Simulation summary

| compound | symmetry | case | functional | remark | surface energy [J/m2] |
|---|---|---|---|---|---|
| AlCuNi2 | I4/mmm, no. 139 | (100) surface plane, thickness t = 7.4 Å | HSE06 | doubtful: it includes the strain energy of another functional's geometry | 2.06 |
| AsB3NP | Cm, no. 8 | (010) surface plane, thickness t = 8.9 Å | HSE06 | doubtful: it includes the strain energy of another functional's geometry | -0.31 |